First-principles data

Hf3Zn2In (space group P4/mmm), (101) surface, film thickness 11.7 Å by mBEEF => work function Φ 4.04 eV